Antisite Sb on the Ge sublattice in Ga4GeSb2Te (I-42m) was studied in HSE06, where its (+/0) level relative to the valence band maximum equals 0.91 eV and its (+/0) level's depth below the conduction band minimum equals 0.00 eV.

A disordered solid solution of CaZr0.125V0.875O3 (Pnma) was studied in HSE06, where its calculated band gap equals 1.88 eV.

A disordered solid solution of Ni3Si0.5Ga0.5 (Pm-3m) was studied in r2SCAN, where its average Ni–Si nearest-neighbor distance equals 2.46 angstrom and its average Ni–Ga nearest-neighbor distance equals 2.50 angstrom.

Within r2SCAN, the CuSi2P3 (1 1 0) surface (Cc) (top layer P, then Si and P, from the bulk band edges) is found to have a CBM depth below vacuum of 4.81 eV.